At the r2SCAN level, orthorhombic Mn2Rh intermetallic (Cmcm, no. 63) shows a volume per atom of 14 Å3/atom.

At the r2SCAN level, Ca3ZrPd4 (P4/mmm) shows a volume per atom of 21 Å3/atom.

At the r2SCAN level, orthorhombic V12Ge3P (Pmmm, no. 47) shows a volume per atom of 13 Å3/atom.

According to r2SCAN, BaGaPO (P3m1) has a volume per atom of 22 Å3/atom.

At the r2SCAN level, monoclinic CaAu8Al2 intermetallic (C2/m, no. 12) shows a volume per atom of 18 Å3/atom.

According to r2SCAN, rhombohedral Sc5N4 (scandium nitride) (R-3m, no. 166) has a volume per atom of 13 Å3/atom.

At the r2SCAN level, monoclinic La3C3Cl2 (P21/c, no. 14) shows a volume per atom of 21 Å3/atom.

At the r2SCAN level, Sc3Ni8Al (R3m) shows a volume per atom of 13 Å3/atom.

According to r2SCAN, cubic Ni9Se8 (nickel selenide) (Fm-3m, no. 225) has a volume per atom of 17 Å3/atom.

At the r2SCAN level, tetragonal ordered Pd3In0.75Ga0.25 (P4/mmm, no. 123) shows a volume per atom of 16 Å3/atom.

According to r2SCAN, tetragonal SrRhAgGe (strontium rhodium silver germanide) (P4/nmm, no. 129) has a volume per atom of 23 Å3/atom.

According to r2SCAN, Tl2MgF4 (I4/mmm) has a volume per atom of 16 Å3/atom.

According to r2SCAN, Sc3IrGa5 (Amm2) has a volume per atom of 17 Å3/atom.

According to r2SCAN, La2AuAl (P4/mmm) has a volume per atom of 27 Å3/atom.

According to r2SCAN, Ca3AlN3 (Cmce) has a volume per atom of 14 Å3/atom.

According to r2SCAN, trigonal K3TaCl2F6 (P-3m1, no. 164) has a volume per atom of 20 Å3/atom.